| compound | symmetry | case | method | result |
|---|---|---|---|---|
| La2Pt8Ge | Amm2 | - | r2SCAN | Im ε_inter at ħω = 0.5 eV 56; Im ε_inter at ħω = 0.75 eV 47; Im ε_inter at ħω = 1 eV 41; Im ε_inter at ħω = 1.25 eV 39; Im ε_inter at ħω = 1.5 eV 35; Im ε_inter at ħω = 2 eV 23 |
| La3FeAg | C2/m | - | r2SCAN | average La Bader charge 0.81 e; average Fe Bader charge -1.10 e; average Ag Bader charge -1.34 e |
| La2Ir | Pnma, no. 62 | 193Ir Mössbauer spectrum | r2SCAN | isomeric shift of iridium referred to Ir metal 3.70 mm/s |
| Ta2NbRu | P4/mmm | - | r2SCAN | electric field gradient V_zz at Ta 1.55 ×10²¹ V/m²; η of the EFG at Ta 0.00; magnitude of the Ta quadrupole coupling constant 119 MHz; max. NQR freq. (Ta) 25.4 MHz; electric field gradient V_zz at Nb 9.94 ×10²¹ V/m²; η of the EFG at Nb 0.00 |
| Y4CoTe | Pnma, no. 62 | - | r2SCAN | Y 4d orbital occupancy per atom 2.2; E_F-referenced center of mass of the occupied Y 4d partial DOS -1.56 eV; Co 3d orbital occupancy per atom 7.8; E_F-referenced center of mass of the occupied Co 3d partial DOS -1.92 eV; Te 5s orbital occupancy per atom 1.6; E_F-referenced center of mass of the occupied Te 5s partial DOS -12.49 eV |
| NiRhBO5 | P-1, no. 2 | - | r2SCAN+U | 44 component of the elastic stiffness tensor in Voigt notation 97.9 GPa; 55 component of the elastic stiffness tensor in Voigt notation 99.3 GPa; 66 component of the elastic stiffness tensor in Voigt notation 98.0 GPa; 14 component of the elastic stiffness tensor in Voigt notation 14.1 GPa; 15 component of the elastic stiffness tensor in Voigt notation 36.8 GPa; 16 component of the elastic stiffness tensor in Voigt notation -28.7 GPa |
| TlRuCl6 | R-3m, no. 166 | - | r2SCAN+rVV10 shifted to the HSE06 gap | computed absorption onset energy minus bandgap 0.16 eV; energy at which direct absorption first reaches 10 per micrometre 1.71 eV; α_direct at λ = 589 nm 37 per μm; photovoltaic efficiency limit of a 0.5 μm film from direct optical transitions 26.3 % |
| K2Re3S6 | C2/c | - | r2SCAN | r2SCAN-calculated gap in the absence of spin-orbit effects 1.69 eV |
| Fe2IrB | Cmcm | - | r2SCAN | Drude plasma energy ħΩ_p 4.34 eV; Fermi velocity v_F (rms) 4.17 ×10⁵ m/s; ρ·λ 12.6 ×10⁻¹⁶ Ω m²; minimum plasma frequency 4.24 eV; largest intraband plasma frequency 4.52 eV; best-axis ρλ 11.5 ×10⁻¹⁶ Ω m² |
| Sr2ZnMoO6 | P2_1/c, no. 14 | - | r2SCAN | magnitude of the Zn quadrupole coupling constant 0.969 MHz; max. NQR freq. (Zn) 0.288 MHz; electric field gradient V_zz at Mo 0.57 ×10²¹ V/m²; η of the EFG at Mo 0.69; magnitude of the Mo quadrupole coupling constant 0.302 MHz; max. NQR freq. (Mo) 0.084 MHz |
| LaYSc2Se4 | P2/m, no. 10 | - | r2SCAN | lanthanum 5d density of states at the Fermi energy per eV per lanthanum atom 0.74; lanthanum 4f density of states at the Fermi energy per eV per lanthanum atom 0.24; yttrium 4d density of states at the Fermi energy per eV per yttrium atom 0.83; scandium 3d density of states at the Fermi energy per eV per scandium atom 1.14; selenium 4p density of states at the Fermi energy per eV per selenium atom 0.071 |
| HoSeF | Pnma, no. 62 | - | r2SCAN | electron effective mass for density of states calculations 1.0 m0; conduction-band effective DOS at 300 K 2.6e+19 cm⁻³; CB1–CB2 separation 0.00 eV; hole eff. mass 0.57 m0; hole density-of-states effective mass 0.70 m0; 300 K effective density of valence-band states N_V 1.5e+19 cm⁻³ |
| BaCu2V2O8 | P-1, no. 2 | - | r2SCAN | enthalpy of formation -2.20 eV/atom |
| CaRuAl11 | C2/m | - | r2SCAN | 11 component of the elastic stiffness tensor in Voigt notation 172 GPa; 12 component of the elastic stiffness tensor in Voigt notation 54.8 GPa; 13 component of the elastic stiffness tensor in Voigt notation 61.3 GPa; 22 component of the elastic stiffness tensor in Voigt notation 179 GPa; 23 component of the elastic stiffness tensor in Voigt notation 69.2 GPa; 33 component of the elastic stiffness tensor in Voigt notation 134 GPa |
| Rb6HgS4 | P63mc | - | r2SCAN+rVV10 | in-plane (ab) electron effective mass 0.36 m0; electron effective mass along c 0.43 m0 |
| CuZnSeS | R3m, no. 160 | - | r2SCAN | Re(ε) at 633 nm 0.29; ε_2 at 633 nm 0.80 |
| Y2PtCu3Ge4 | P-4m2 | - | r2SCAN | B_0 116 GPa |
| TaWIr2 | Pmma | 193Ir Mössbauer spectrum | r2SCAN | mean IS (vs. metallic Ir) 0.82 mm/s |
| V5Zn | Cmmm, no. 65 | - | r2SCAN | bare Drude plasma energy 5.24 eV; minimum unscreened ħω_p over polarizations 3.12 eV; ħω of the lowest plasmon 11.86 eV; solar energy absorption of an opaque layer 37 %; light transmittance τ_v of a 10 nm layer 22 %; hyperbolic spectral bandwidth Δ(ħω) 0.00 eV |
| Y2NiSb | Amm2, no. 38 | - | r2SCAN | Im ε_inter at ħω = 0.5 eV 25; Im ε_inter at ħω = 0.75 eV 22; Im ε_inter at ħω = 1 eV 17; Im ε_inter at ħω = 1.25 eV 17; Im ε_inter at ħω = 1.5 eV 19; Im ε_inter at ħω = 2 eV 17 |
| Sc4SnAsTe2 | P2/m | - | r2SCAN | Drude plasma energy ħΩ_p 3.23 eV; Fermi velocity v_F (rms) 5.39 ×10⁵ m/s; ρ·λ 25.8 ×10⁻¹⁶ Ω m²; minimum plasma frequency 2.94 eV; largest intraband plasma frequency 3.43 eV; best-axis ρλ 23.1 ×10⁻¹⁶ Ω m² |
| SrCa(O2)2 | C2/m | - | r2SCAN | K/μ 2.15; longitudinal speed of sound 5.74 km/s; speed of sound (transverse waves) 3.07 km/s; Debye velocity 3.43 km/s; Debye temperature (Θ_D) 427 K; minimum lattice thermal conductivity κ_min 1.2 W/(m K) |
| Sr5Ag2 | C2/c, no. 15 | - | r2SCAN | computed E_g 0.00 eV |
| LaIr4B4 | P4_2/n, no. 86 | - | r2SCAN | Drude plasma energy ħΩ_p 2.41 eV; Fermi velocity v_F (rms) 3.36 ×10⁵ m/s; ρ·λ 30.6 ×10⁻¹⁶ Ω m²; minimum plasma frequency 1.63 eV; largest intraband plasma frequency 3.49 eV; best-axis ρλ 16.3 ×10⁻¹⁶ Ω m² |
| K2Pd(CN)4 | P2_1/c, no. 14 | - | r2SCAN shifted to the HSE06 gap | real part of the refractive index at 589 nm with the electric field 32° off the a axis 1.47; n (λ = 589 nm, E at 29° to c) 1.71; n_b(589 nm) 1.73 |
| C17H12F3NO2 | P-1 | - | r2SCAN with spin–orbit coupling | valence-band spin splitting 0.00 meV; VB spin-splitting coefficient α 0.00 eV Å; conduction band spin-splitting energy 0.00 meV; linear spin-splitting coefficient of the conduction band 0.00 eV Å |
| Rb2CrCl4 | I4/mmm, no. 139 | - | r2SCAN+U+rVV10 | Drude plasma energy ħΩ_p 1.57 eV; Fermi velocity v_F (rms) 5.07 ×10⁵ m/s; ρ·λ 106 ×10⁻¹⁶ Ω m²; minimum plasma frequency 0.17 eV; largest intraband plasma frequency 1.91 eV; best-axis ρλ 70.9 ×10⁻¹⁶ Ω m² |
| Cs4Ag3CuF12 | Im-3m, no. 229 | - | r2SCAN+U | Cs 5p orbital occupancy per atom 6.0; E_F-referenced center of mass of the occupied Cs 5p partial DOS -6.11 eV; Ag 4d orbital occupancy per atom 9.5; E_F-referenced center of mass of the occupied Ag 4d partial DOS -2.42 eV; Cu 3d orbital occupancy per atom 8.8; E_F-referenced center of mass of the occupied Cu 3d partial DOS -5.50 eV |
| rhombohedral LaCrO3 | - | - | r2SCAN+U | electron band mass 1.00 m0 |
| Sr3Pt8In | R3m, no. 160 | - | r2SCAN | electric field gradient V_zz at In -0.56 ×10²¹ V/m²; η of the EFG at In 0.00; magnitude of the In quadrupole coupling constant 10.4 MHz; max. NQR freq. (In) 1.73 MHz |
| NaUSiO5 | C2/c, no. 15 | - | r2SCAN+U | average Na Bader charge 0.90 e; average U Bader charge 2.94 e; average Si Bader charge 3.31 e; average O Bader charge -1.43 e |
| K3Na3ScBr8 | R-3m, no. 166 | - | HSE06 | computed smallest direct band-gap energy E_g,dir 1.67 eV |